Within r2SCAN with HSE06 band edges, the oxygen interstitial in zinc-blende BAs (at the chemical-potential limit giving the lowest formation energy, Δμ(O) = -4.07 eV (elemental reference)) (remark: a lower state may be missing; not checked against measurements) is found to have an energy of formation for net charge 0 with the electron chemical potential at the VBM of 3.89 eV and a formation energy for EF in the middle of the band gap of 3.89 eV.
Interstitial Ti in α-Al2O3 (R-3c) (in the growth that favours it most, with chemical potentials relative to the elements of -0.5 eV for Ti) was studied in r2SCAN with HSE06 band edges (remark: a lower state may be missing; not checked against measurements), where its energy of formation for net charge +2 with the electron chemical potential at the VBM equals -2.62 eV, its energy of formation for net charge +1 with the electron chemical potential at the VBM equals 3.06 eV and its energy of formation for net charge 0 with the electron chemical potential at the VBM equals 10.06 eV.
Within r2SCAN with HSE06 band edges, substitutional carbon on the oxygen site in cubic Sc2O3 (under the most favourable growth conditions for the dopant, Δμ_C = 0 eV and Δμ_O = -5.36 eV relative to the elemental phases) (remark: not checked against measurements) is found to have an energy of formation for net charge +3 with the electron chemical potential at the VBM of -4.56 eV, an energy of formation for net charge +2 with the electron chemical potential at the VBM of -2.04 eV, an energy of formation for net charge +1 with the electron chemical potential at the VBM of 0.82 eV, an energy of formation for net charge -1 with the electron chemical potential at the VBM of 7.03 eV and an energy of formation for net charge -2 with the electron chemical potential at the VBM of 10.83 eV.
Within r2SCAN with HSE06 band edges, substitutional ruthenium on the scandium site in ScAl7N8 (Cm) (chemically ordered alloy, growth conditions giving the lowest formation energy, Δμ(Ru) = 0 eV, Δμ(Sc) = -3.33 eV with respect to elemental Ru and Sc) (remark: the host itself is unstable; the chemical potentials are unsure; the defect may not keep this charge in a larger cell; an unsure finite-size correction; not checked against measurements) is found to have an energy of formation for net charge +4 with the electron chemical potential at the VBM of -1.27 eV.
Substitutional rhodium on the silicon site in α-Si3N4 (P31c) (Wyckoff position 6c, coordinated by 4 N at an average distance of 1.74 Å, most favourable growth conditions, Δμ_Rh = -0.37 eV and Δμ_Si = -1.6 eV relative to the elemental phases) was studied in r2SCAN with HSE06 band edges (remark: an unsure finite-size correction; not checked against measurements), where its energy of formation for net charge -4 with the electron chemical potential at the VBM equals 22.69 eV and its energy of formation for net charge -5 with the electron chemical potential at the VBM equals 28.47 eV.
Ru on Zr's site in monoclinic ZrO2 (P21/c) (in the growth that favours it most, with chemical potentials relative to the elements of 0 eV for Ru and -7.65 eV for Zr) was studied in r2SCAN with HSE06 band edges (remark: not checked against measurements), where its energy of formation for net charge +4 with the electron chemical potential at the VBM equals -1.99 eV, its energy of formation for net charge +2 with the electron chemical potential at the VBM equals -1.56 eV, its energy of formation for net charge +1 with the electron chemical potential at the VBM equals -0.72 eV, its energy of formation for net charge 0 with the electron chemical potential at the VBM equals 1.45 eV, its energy of formation for net charge -1 with the electron chemical potential at the VBM equals 4.33 eV and its energy of formation for net charge -2 with the electron chemical potential at the VBM equals 8.27 eV.
Within r2SCAN with HSE06 band edges, substitutional hydrogen on the oxygen site in inverse spinel Zn2SnO4 (P4122) (Wyckoff site 8d, coordinated by 3 Zn and 1 Sn, average bond length 2.04 Å, under the growth conditions most favorable for the defect, Δμ_H = -0.71 eV, Δμ_O = -2.81 eV) (remark: not checked against measurements) is found to have an energy of formation for net charge +1 with the electron chemical potential at the VBM of -1.11 eV and a formation energy for EF in the middle of the band gap of 0.53 eV.
Within r2SCAN+rVV10 with HSE06 band edges, Ga on Mo's site in 2H-MoS2 (P63/mmc) (in the growth that favours it most, with chemical potentials relative to the elements of -2.04 eV for Ga and -2.97 eV for Mo) (remark: not checked against measurements) is found to have an energy of formation for net charge +1 with the electron chemical potential at the VBM of 4.14 eV, an energy of formation for net charge 0 with the electron chemical potential at the VBM of 3.80 eV, an energy of formation for net charge -1 with the electron chemical potential at the VBM of 4.28 eV and a formation energy for EF in the middle of the band gap of 3.54 eV.
Substitutional sulfur on the oxygen site in anatase (TiO2) (under the most favourable growth conditions for the dopant, Δμ_S = -0.67 eV and Δμ_O = -3.44 eV relative to the elemental phases) was studied in r2SCAN with HSE06 band edges (remark: not checked against measurements), where its energy of formation for net charge +4 with the electron chemical potential at the VBM equals -7.29 eV, its energy of formation for net charge +3 with the electron chemical potential at the VBM equals -4.46 eV, its energy of formation for net charge +2 with the electron chemical potential at the VBM equals -2.88 eV, its energy of formation for net charge +1 with the electron chemical potential at the VBM equals -0.06 eV and its energy of formation for net charge 0 with the electron chemical potential at the VBM equals 1.57 eV.
The molybdenum interstitial in GaAl7N8 (Cm) (ordered alloy, elemental reference states for all atomic chemical potentials) was studied in hybrid DFT (HSE06) (remark: a lower state may be missing; a hybrid suits this metal reservoir poorly; not checked against measurements), where its energy of formation for net charge -2 with the electron chemical potential at the VBM equals 19.72 eV.
Within r2SCAN with HSE06 band edges, substitutional zinc on the boron site in Al7BN8 (Cm) (chemically ordered alloy, growth conditions giving the lowest formation energy, Δμ(Zn) = 0 eV, Δμ(B) = -1.72 eV with respect to elemental Zn and B) (remark: the host itself is unstable; the chemical potentials are unsure; not converged with the cell's size; not checked against measurements) is found to have an energy of formation for net charge -1 with the electron chemical potential at the VBM of 0.94 eV, an energy of formation for net charge -2 with the electron chemical potential at the VBM of 6.20 eV, an energy of formation for net charge -3 with the electron chemical potential at the VBM of 11.37 eV and a formation energy for EF in the middle of the band gap of -1.60 eV.
Substitutional bismuth on the arsenic site in zinc-blende AlAs (using elemental reference phases for the atomic chemical potentials) was studied in hybrid DFT (HSE06) (remark: not converged with the cell's size; not checked against measurements), where its energy of formation for net charge +1 with the electron chemical potential at the VBM equals 1.61 eV.
Substitutional tungsten on the calcium site in alpha-CaF2 (using elemental reference phases for the atomic chemical potentials) was studied in hybrid DFT (HSE06) (remark: a hybrid suits this metal reservoir poorly; not checked against measurements), where its energy of formation for net charge 0 with the electron chemical potential at the VBM equals 10.63 eV.
Substitutional iron on the aluminum site in wurtzite AlN (under the most favourable growth conditions for the dopant, Δμ_Fe = 0 eV and Δμ_Al = -2.23 eV relative to the elemental phases) was studied in r2SCAN with HSE06 band edges (remark: not checked against measurements), where its energy of formation for net charge +2 with the electron chemical potential at the VBM equals 0.06 eV, its energy of formation for net charge +1 with the electron chemical potential at the VBM equals 0.39 eV, its energy of formation for net charge 0 with the electron chemical potential at the VBM equals 1.35 eV, its energy of formation for net charge -1 with the electron chemical potential at the VBM equals 5.08 eV, its energy of formation for net charge -2 with the electron chemical potential at the VBM equals 10.68 eV and its formation energy for EF in the middle of the band gap equals 1.35 eV.
Substitutional phosphorus on the oxygen site in alpha-Ga2O3 (under the most favourable growth conditions for the dopant, Δμ_P = -0.71 eV and Δμ_O = -3.23 eV relative to the elemental phases) was studied in r2SCAN with HSE06 band edges (remark: not checked against measurements), where its energy of formation for net charge +3 with the electron chemical potential at the VBM equals -4.19 eV, its energy of formation for net charge +2 with the electron chemical potential at the VBM equals -0.65 eV, its energy of formation for net charge +1 with the electron chemical potential at the VBM equals 1.61 eV, its energy of formation for net charge 0 with the electron chemical potential at the VBM equals 5.12 eV and its energy of formation for net charge -1 with the electron chemical potential at the VBM equals 8.24 eV.
Within r2SCAN+rVV10 with HSE06 band edges, substitutional silicon on the arsenic site in In3AlAs4 (P-43m) (chemically ordered alloy, growth conditions giving the lowest formation energy, Δμ(Si) = 0 eV, Δμ(As) = -0.72 eV with respect to elemental Si and As) (remark: not checked against measurements) is found to have an energy of formation for net charge -1 with the electron chemical potential at the VBM of 1.57 eV and a formation energy for EF in the middle of the band gap of 1.06 eV.